{"compound": "defect complex of an oxygen vacancy and an added sulfur atom near the a-Al₂O₃/a-InGaZnO₄ heterointerface", "system": "1.2 Å from interface 1 on the amorphous Al₂O₃ side", "method": "HSE06", "remark": "one site in one model; a metastable level; the glass itself may hold the carrier; this method missed its lab check", "E(+1/0) − E_V, with E_V of amorphous InGaZnO₄ [eV]": 0.81}
{"compound": "vacant O site near the boundary between non-crystalline SiO₂ and non-crystalline InGaZnO₄", "system": "0.7 Å from interface 2 on the amorphous InGaZnO₄ side", "method": "HSE06", "remark": "one site in one model; one charge is only metastable; the glass itself may hold the carrier; a lower structure may be missing; this method missed its lab check", "E(+2/+1) − E_V, with E_V of amorphous InGaZnO₄ [eV]": 3.46, "E(+2/0) − E_V, with E_V of amorphous InGaZnO₄ [eV]": 3.21}
{"compound": "oxygen interstitial near the heterointerface of an amorphous HfO₂ film on amorphous InGaZnO₄", "system": "depth of 1.4 Å in amorphous InGaZnO₄ from interface 1, 1 O neighbor(s) in charge state +2, 1 Ga and 3 Zn neighbor(s) in charge state -2", "method": "HSE06", "remark": "one site in one model; includes a wider rearrangement of the stack; the defect moves or rebonds away from this site; not converged with the cell's size; this method missed its lab check", "E(+2/0) − E_V, with E_V of amorphous InGaZnO₄ [eV]": 1.37, "E_CBM(a-InGaZnO₄) − ε(+2/0) [eV]": 1.26, "E(+2/0) − E_V, with E_V of amorphous HfO₂ [eV]": 1.11, "E_CBM(a-HfO₂) − ε(+2/0) [eV]": 4.44}